Calculated properties

trigonal AlBaHSn (space group No. 156), (11-20) face, 4.6 Å thick
functional: LDA
ionization potential: 3.93 eV

SnZnSSe, sheet
functional: r²SCAN
remark: doubtful
ionization potential: 5.87 eV

monoclinic CaF₆Mn (space group No. 12), (010) face, 5.7 Å thick
functional: r²SCAN
ionization potential: 8.57 eV

tetragonal ordered Cd₀.₈Zn₀.₂Te (space group No. 82), (100) face, 5.1 Å thick
functional: HSE06
ionization potential: 5.83 eV

orthorhombic Bi₂CsF₇ (space group No. 65), (100) face, 10.9 Å thick
functional: PBEsol
ionization potential: 6.60 eV

tetragonal ordered Sr₀.₅Ca₀.₅O (space group No. 123), (110) face, 22.3 Å thick
functional: r²SCAN
ionization potential: 3.78 eV

Sb2SSeTe, sheet
functional: LDA
ionization potential: 5.28 eV

rhombohedral F₆RaSn (space group No. 148), (11-20) face, 11.3 Å thick
functional: r²SCAN
ionization potential: 9.64 eV

monoclinic AlGePSr₂ (space group No. 11), (010) face, 4.2 Å thick
functional: LDA
ionization potential: 2.05 eV

GaAl2As3 (space group Cmc21), (110) surface, 12.0 Å film
functional: PBEsol+D3(BJ)
ionization potential: 5.25 eV

monoclinic Bi₃PS₃ (space group No. 11), (010) face, 4.1 Å thick
functional: PBEsol+D3(BJ)
ionization potential: 5.18 eV

rhombohedral scandium(III) telluride (Sc₂Te₃) (space group No. 148), (11-20) face, 10.6 Å thick
functional: PBEsol
ionization potential: 5.36 eV

monoclinic AsClSe (space group No. 12), nanosheet, 3-layer-thick film
functional: PBEsol+D3
ionization potential: 5.70 eV

InAlPSb (space group P3m1), (11-20) surface, 4.2 Å film
functional: r²SCAN
ionization potential: 5.58 eV

MgAg2TiS4 (space group I-4), (100) surface, 5.6 Å film
functional: PBEsol
ionization potential: 5.93 eV

monoclinic Mg₂N₂Zn (space group No. 12), (100) face, 13.9 Å thick
functional: r²SCAN
ionization potential: 4.28 eV

orthorhombic lead dioxide (PbO₂) (space group No. 62), (001) face, 5.6 Å thick
functional: BEEF-vdW
ionization potential: 7.50 eV

rhombohedral AsTe₂Tl (space group No. 160), (11-20) face, 4.2 Å thick
functional: HSE03
ionization potential: 5.17 eV

monoclinic BaCs₂I₄ (space group No. 12), (010) face, 7.6 Å thick
functional: r²SCAN+D4
ionization potential: 5.46 eV

tetragonal BeSb₂Si (space group No. 122), (110) face, 8.2 Å thick
functional: TASK
ionization potential: 4.84 eV

tetragonal MgN₄WZn₂ (space group No. 121), (100) face, 9.4 Å thick
functional: PBEsol
ionization potential: 5.81 eV

monoclinic Ge₃Se₄ (space group No. 12), (010) face, 7.4 Å thick
functional: PBEsol
ionization potential: 4.94 eV

tetragonal AsCdK (space group No. 129), (100) face, 11.3 Å thick
functional: TASK
ionization potential: 3.13 eV

trigonal HfS₆Sn₂ (space group No. 162), nanosheet, layer count 1
functional: r²SCAN+D3(BJ)
ionization potential: 7.19 eV

monoclinic AsBa₂OPZn₂ (space group No. 8), (010) face, 6.1 Å thick
functional: r²SCAN
ionization potential: 3.78 eV

trigonal CaGeO₆Se (space group No. 149), (11-20) face, 4.9 Å thick
functional: LDA
ionization potential: 6.54 eV

triclinic O₇Ti₂V₂ (space group No. 2), (010) face, 15.0 Å thick
functional: r²SCAN+rVV10
ionization potential: 5.54 eV

orthorhombic ordered GaP₀.₆As₀.₄ (space group No. 44), (100) face, 7.8 Å thick
functional: HISS
ionization potential: 5.93 eV

TlCrO2Cl2 (space group Pmm2), sheet, 2 layers
functional: r²SCAN+rVV10
remark: doubtful
ionization potential: 6.87 eV

AsRhTe, thin film exposing the (001) face, ≈12 Å thick, As → Sb substitution at the outermost As sites
functional: r²SCAN
ionization potential: 4.92 eV

HgZn3Te4 (space group Cm), (010) surface, 6.5 Å film
functional: HSE06
ionization potential: 5.65 eV

trigonal BaBiHMg (space group No. 156), (11-20) face, 9.6 Å thick
functional: HSE06
ionization potential: 4.44 eV